Simulation summary

When NaInSnF6 (P312) ((0001)-plane biaxial strain: +1%, cell clamped out of plane) is calculated with HSE, the average nearest-neighbor distance is 2.117 Å, the d_min(Na–first shell) is 2.356 Å and the largest Na–ligand distance in the first coordination shell is 2.356 Å.
When lanthanum ditelluride (Pmmn) (same cell size and shape as LaSe2) is calculated with r²SCAN, the average nearest-neighbor distance is 3.082 Å and the first-shell ⟨d⟩ at the Te site is 3.087 Å.
We ran r²SCAN on hexagonal InGaO3 (P6_3/mmc) (-2.25% axial strain along [11-20] at fixed cross-section) and found that its average nearest-neighbor distance is 1.971 Å, its d_min(In–first shell) is 2.166 Å and its largest In–ligand distance in the first coordination shell is 2.183 Å.
We ran r²SCAN on MgHgPb2As3P (P1) (same cell size and shape as MgHgSn2As3P) and found that its average nearest-neighbor distance is 2.546 Å and its average distance from the Pb site to its 4 nearest neighbors is 2.653 Å.
We ran r²SCAN on LaInAl2N4 (I-4) (on the lattice of YInAl2N4) and found that its average nearest-neighbor distance is 1.972 Å and its average distance from the La site to its 4 nearest neighbors is 2.340 Å.
We ran r2SCAN+D3(BJ) on TiSn2Se6 (C2/m) (-3.6% uniaxial strain along [010], other dimensions held) and found that its average nearest-neighbor distance is 2.612 Å, its d_min(Se–first shell) is 2.566 Å and its largest Se–ligand distance in the first coordination shell is 2.741 Å.
We ran r²SCAN on ScRh2NiB (P4/mmm) (+3% biaxial strain in the (110) plane, other dimensions held) and found that its average nearest-neighbor distance is 2.202 Å, its d_min(B–first shell) is 1.986 Å and its largest B–ligand distance in the first coordination shell is 2.081 Å.
When CoPd3Si8 (Cmmm) (same cell size and shape as CoNi3Si8) is calculated with r²SCAN, the average nearest-neighbor distance is 2.256 Å and the average distance from the Pd site to its 8 nearest neighbors is 2.348 Å.
We ran r²SCAN on CaCu2O4 (I4_1/a) (same cell size and shape as SrCu2O4) and found that its average nearest-neighbor distance is 1.947 Å and its average distance from the Ca site to its 8 nearest neighbors is 2.542 Å.
When CsInW2O8 (P-3m1) ((10-10)-plane biaxial strain: -3%, cell clamped out of plane) is calculated with r²SCAN, the average nearest-neighbor distance is 1.904 Å, the d_min(In–first shell) is 2.109 Å and the largest In–ligand distance in the first coordination shell is 2.120 Å.
We ran r²SCAN on CsKPdH2 (I4mm) (same cell size and shape as RbKPdH2) and found that its average nearest-neighbor distance is 2.151 Å and its average distance from the Cs site to its 5 nearest neighbors is 2.950 Å.
When TiTaNbC3 (P4mm) (same cell size and shape as VTaNbC3) is calculated with r²SCAN, the average nearest-neighbor distance is 2.151 Å and the average distance from the Ti site to its 6 nearest neighbors is 2.177 Å.
We ran r2SCAN+D3(BJ) on BiN2F5 (Immm) (+2.4% shear strain between [010] and [100]) and found that its average nearest-neighbor distance is 1.767 Å, its d_min(F–first shell) is 1.962 Å and its largest F–ligand distance in the first coordination shell is 2.139 Å.
When InAl2P3 (I-4m2) ((001)-plane biaxial strain: +2%, cell clamped out of plane) is calculated with r²SCAN, the average nearest-neighbor distance is 2.437 Å, the d_min(Al–first shell) is 2.410 Å and the largest Al–ligand distance in the first coordination shell is 2.423 Å.
We ran r²SCAN on Ba2Sr3Pd (Immm) (-2.4% biaxial strain in the (001) plane, other dimensions held) and found that its average nearest-neighbor distance is 3.442 Å, its d_min(Ba–first shell) is 4.350 Å and its largest Ba–ligand distance in the first coordination shell is 4.777 Å.
We ran r²SCAN on SrAg5 (P6/mmm) (on the lattice of SrMg5) and found that its average nearest-neighbor distance is 3.169 Å and its first-shell ⟨d⟩ at the Ag site is 3.090 Å.
We ran r²SCAN on AlSi3C3N (Pm) (same cell size and shape as GaSi3C3N) and found that its average nearest-neighbor distance is 1.866 Å and its average distance from the Al site to its 4 nearest neighbors is 1.970 Å.
When ordered Sn0.125Ge0.125Si0.75 (Pm) (under +2.25% shear between [100] and [001]) is calculated with r²SCAN, the average nearest-neighbor distance is 2.386 Å, the d_min(Ge–first shell) is 2.418 Å and the largest Ge–ligand distance in the first coordination shell is 2.613 Å.
We ran r²SCAN on palladium (Fm-3m) ((111)-plane biaxial strain: +1.5%, cell clamped out of plane) and found that its average nearest-neighbor distance is 2.778 Å, its d_min(Pd–first shell) is 2.778 Å and its largest Pd–ligand distance in the first coordination shell is 2.805 Å.
When In3AlP4 (R3m) (+0.75% shear strain between [11-20] and [0001]) is calculated with GGA-PBEsol, the average nearest-neighbor distance is 2.471 Å, the d_min(P–first shell) is 2.358 Å and the largest P–ligand distance in the first coordination shell is 2.556 Å.
We ran r²SCAN on wurtzite indium antimonide (under +3% shear between [0001] and [1-100]) and found that its average nearest-neighbor distance is 2.831 Å, its d_min(Sb–first shell) is 2.829 Å and its largest Sb–ligand distance in the first coordination shell is 2.847 Å.
When Fe2AlSi (P4/mmm) (-3.6% biaxial strain in the (100) plane, other dimensions held) is calculated with r²SCAN, the average nearest-neighbor distance is 2.333 Å, the d_min(Al–first shell) is 2.392 Å and the largest Al–ligand distance in the first coordination shell is 2.777 Å.
We ran r²SCAN on CsK2Au3 (P4/mmm) (on the lattice of CsRb2Au3) and found that its average nearest-neighbor distance is 3.548 Å and its average distance from the K site to its 8 nearest neighbors is 3.516 Å.
When Ta2CuRuNi2Ga2 (C222) (same cell size and shape as V2CuRuNi2Ga2) is calculated with GGA-PBEsol, the average nearest-neighbor distance is 2.544 Å and the average distance from the Ta site to its 12 nearest neighbors is 2.599 Å.